HSE06 on r2SCAN geometries run on a-In–Ga–Zn–O with cation ratio In:Ga:Zn = 4:2:3, O atom (bonded to 1 In and 3 Zn; to 2 In and 1 Zn without the defect; 2.61 Å from the defect) at interstitial H (charge -1; as H on metal; nearest metals In at 1.7 Å, In at 2.1 Å, Zn at 2.9 Å, Ga at 3.0 Å and In at 3.1 Å) (remark: such values missed their lab check; a learned potential made the glass; usually not the lowest form at this charge; the sign means little, as η is near 1) finished: C_Q(¹⁷O) = 3.90 MHz
LAK on r2SCAN geometries run on melt-quenched amorphous InGaZnO₄ (quench rate 270 K/ps), O atom (bonded to 2 In, 1 Ga and 1 Zn; 3.30 Å from the defect) at interstitial H (charge -1; as H on metal; nearest metals In at 1.8 Å, Zn at 2.0 Å, Zn at 2.5 Å, Ga at 3.2 Å and Zn at 3.2 Å) (remark: such values missed their lab check; a learned potential made the glass; usually not the lowest form at this charge; includes a lasting rearrangement of the glass; the sign means little, as η is near 1) finished: C_Q(¹⁷O) = -1.62 MHz
HSE06 on r2SCAN geometries run on a-In-Ga-O (cation ratio In:Ga = 1:1), O atom (bonded to 2 In and 2 Ga at 1.96 to 2.31 Å), no defects, quench #2 (remark: such values missed their lab check; a learned potential made the glass) finished: C_Q(¹⁷O) = -0.72 MHz
HSE06 on r2SCAN geometries run on amorphous In-Ga-Zn oxide (In:Ga:Zn = 1:2:1), O atom (bonded to 2 In, 1 Ga and 1 Zn at 1.81 to 2.34 Å), defect-free, quenched sample 2 (remark: such values missed their lab check; a learned potential made the glass) finished: C_Q(¹⁷O) = -3.29 MHz
HSE06 on r2SCAN geometries run on a-In–Ga–Zn–O with cation ratio In:Ga:Zn = 1:1:2, O atom (bonded to 1 In, 1 Ga and 1 Zn; to 1 In, 1 Ga and 2 Zn without the defect; 2.84 Å from the defect) at an O vacancy (charge +2; the missing O was bonded to 1 In and 3 Zn; nearest metals In at 2.1 Å, Zn at 2.3 Å, Zn at 2.5 Å, Zn at 2.8 Å and Ga at 3.4 Å) (remark: such values missed their lab check; a learned potential made the glass) finished: C_Q(¹⁷O) = 6.03 MHz
r2SCAN run on a-In–Ga–Zn–O with cation ratio In:Ga:Zn = 2:1:2, O atom (bonded to 2 In and 2 Zn; 2.99 Å from the defect) at an O vacancy holding one H (charge +1; as H on metal; the missing O was bonded to 1 In, 1 Ga and 1 Zn; nearest metals Ga at 1.8 Å, Zn at 1.9 Å, In at 2.2 Å, In at 3.5 Å and Ga at 3.5 Å) (remark: such values missed their lab check; a learned potential made the glass) finished: C_Q(¹⁷O) = 3.57 MHz, electric-field-gradient (EFG) asymmetry η = 0.20
LAK on r2SCAN geometries run on a-In₂O₃, O atom (bonded to 4 In; 3.77 Å from the defect) at interstitial H (charge +1; as a hydroxyl; nearest metals In at 2.5 Å, In at 2.6 Å, In at 2.7 Å, In at 2.7 Å and In at 2.7 Å) (remark: such values missed their lab check; a learned potential made the glass; the sign means little, as η is near 1) finished: C_Q(¹⁷O) = -1.88 MHz
r2SCAN with semicore states run on a-In–Ga–Zn–O with cation ratio In:Ga:Zn = 5:1:3, O atom (bonded to 2 In, 1 Ga and 1 Zn at 1.89 to 2.42 Å), no defects, quench #4 (remark: such values missed their lab check; a learned potential made the glass) finished: C_Q(¹⁷O) = 3.81 MHz
HSE06 on r2SCAN geometries run on a-In-Ga-O (cation ratio In:Ga = 1:5), O atom (bonded to 3 Ga; 3.57 Å from the defect) at interstitial H (charge -1; as a hydroxyl; nearest metals Ga at 2.6 Å, Ga at 2.6 Å, Ga at 2.7 Å, Ga at 2.8 Å and Ga at 2.8 Å) (remark: such values missed their lab check; a learned potential made the glass; metals trap two of the electrons, and in HSE06 such forms are almost never as stable as charge +1; includes a lasting rearrangement of the glass) finished: C_Q(¹⁷O) = 6.17 MHz
r2SCAN with semicore states run on a-In–Ga–Zn–O with cation ratio In:Ga:Zn = 2:2:1, O atom (bonded to 3 In and 1 Ga at 1.88 to 2.48 Å), no defects, quench #3 (remark: such values missed their lab check; a learned potential made the glass) finished: C_Q(¹⁷O) = 3.08 MHz
LAK on r2SCAN geometries run on amorphous In-Ga-Zn oxide (In:Ga:Zn = 1:3:6), O atom (bonded to 2 In and 1 Ga; to 2 In, 1 Ga and 1 Zn without the defect; 3.76 Å from the defect) at interstitial H (charge -1; as a hydroxyl; nearest metals Ga at 2.4 Å, Zn at 2.6 Å, In at 2.7 Å, In at 2.7 Å and Zn at 3.0 Å) (remark: such values missed their lab check; a learned potential made the glass; metals trap two of the electrons, and in HSE06 such forms are almost never as stable as charge +1) finished: C_Q(¹⁷O) = 4.79 MHz
LAK on r2SCAN geometries run on a-In–Ga–Zn–O with cation ratio In:Ga:Zn = 3:1:1, O atom (bonded to 4 In; 3.93 Å from the defect) at interstitial H (charge +1; as a hydroxyl; nearest metals In at 2.6 Å, In at 2.7 Å, Zn at 2.9 Å, In at 2.9 Å and In at 3.1 Å) (remark: such values missed their lab check; a learned potential made the glass) finished: C_Q(¹⁷O) = 2.12 MHz
LAK on r2SCAN geometries run on a-In–Ga–Zn–O with cation ratio In:Ga:Zn = 3:2:1, O atom (bonded to 2 In and 1 Ga at 1.81 to 2.15 Å), no defects, quench #2 (remark: such values missed their lab check; a learned potential made the glass) finished: C_Q(¹⁷O) = 3.82 MHz
r2SCAN run on a-Ga₂O₃, O atom (bonded to 4 Ga; 2.39 Å from the defect) at an O vacancy holding one H (charge +1; as H on metal; the missing O was bonded to 3 Ga; nearest metals Ga at 1.7 Å, Ga at 2.0 Å, Ga at 2.0 Å, Ga at 2.9 Å and Ga at 3.1 Å) (remark: such values missed their lab check; a learned potential made the glass) finished: C_Q(¹⁷O) = 3.96 MHz, electric-field-gradient (EFG) asymmetry η = 0.41
HSE06 on r2SCAN geometries run on a-In–Ga–Zn–O with cation ratio In:Ga:Zn = 1:3:2, O atom (bonded to 2 Ga and 1 Zn; 2.84 Å from the defect) at an O vacancy holding one H (charge -1; as H on metal; the missing O was bonded to 3 Ga; nearest metals Ga at 1.4 Å, In at 2.1 Å, Zn at 2.4 Å, Ga at 3.3 Å and Ga at 3.4 Å) (remark: such values missed their lab check; a learned potential made the glass; metals trap two of the electrons, and in HSE06 such forms are almost never as stable as charge +1) finished: C_Q(¹⁷O) = 5.50 MHz
r2SCAN run on a-In–Ga–Zn–O with cation ratio In:Ga:Zn = 1:4:1, O atom (bonded to 3 Ga and 1 Zn; to 3 Ga without the defect; 3.38 Å from the defect) at an O vacancy (charge 0; the missing O was bonded to 1 In and 2 Ga; nearest metals In at 1.1 Å, Ga at 1.5 Å, Ga at 3.2 Å, Ga at 3.3 Å and Ga at 3.4 Å) (remark: such values missed their lab check; a learned potential made the glass; includes a lasting rearrangement of the glass) finished: C_Q(¹⁷O) = -2.47 MHz, electric-field-gradient (EFG) asymmetry η = 0.54
r2SCAN run on amorphous In-Ga-Zn oxide (In:Ga:Zn = 2:1:1), O atom (bonded to 1 In, 1 Ga and 1 Zn; 3.27 Å from the defect) at interstitial H (charge +1; as a hydroxyl; nearest metals In at 2.6 Å, In at 2.7 Å, In at 2.7 Å, Zn at 2.8 Å and Ga at 3.2 Å) (remark: such values missed their lab check; a learned potential made the glass) finished: C_Q(¹⁷O) = 6.00 MHz, electric-field-gradient (EFG) asymmetry η = 0.07
LAK on r2SCAN geometries run on a-In-Zn-O (cation ratio In:Zn = 1:2), O atom (bonded to 1 In and 3 Zn; 3.58 Å from the defect) at an O vacancy holding one H (charge +1; as H on metal; the missing O was bonded to 2 In and 2 Zn; nearest metals Zn at 2.0 Å, Zn at 2.1 Å, In at 2.1 Å, In at 2.4 Å and Zn at 3.4 Å) (remark: such values missed their lab check; a learned potential made the glass) finished: C_Q(¹⁷O) = 2.52 MHz
HSE06 on r2SCAN geometries run on a-Ga-Zn-O (cation ratio Ga:Zn = 1:5), O atom (bonded to 1 Ga and 2 Zn; 2.98 Å from the defect) at interstitial H (charge +1; as a hydroxyl; nearest metals Zn at 2.3 Å, Zn at 2.4 Å, Zn at 2.5 Å, Zn at 2.7 Å and Zn at 3.0 Å) (remark: such values missed their lab check; a learned potential made the glass) finished: C_Q(¹⁷O) = 3.67 MHz
r2SCAN run on a-In-Ga-O (cation ratio In:Ga = 3:1), O atom (bonded to 3 In and 1 Ga; 2.54 Å from the defect) at an O vacancy holding one H (charge -1; as H on metal; the missing O was bonded to 3 In and 1 Ga; nearest metals Ga at 1.6 Å, In at 2.3 Å, In at 2.6 Å, In at 3.0 Å and In at 3.6 Å) (remark: such values missed their lab check; a learned potential made the glass; it may ionize in a larger cell; metals trap two of the electrons, and in HSE06 such forms are almost never as stable as charge +1) finished: C_Q(¹⁷O) = -2.46 MHz, electric-field-gradient (EFG) asymmetry η = 0.31
LAK on r2SCAN geometries run on a-In–Ga–Zn–O with cation ratio In:Ga:Zn = 4:1:1, O atom (bonded to 2 In and 1 Ga; 2.40 Å from the defect) at an O vacancy holding two H (charge +2; as one H on metal and a hydroxyl; the missing O was bonded to 2 In, 1 Ga and 1 Zn; nearest metals In at 1.6 Å, Ga at 2.4 Å, In at 2.5 Å, Zn at 2.8 Å and In at 3.7 Å) (remark: such values missed their lab check; a learned potential made the glass) finished: C_Q(¹⁷O) = 5.62 MHz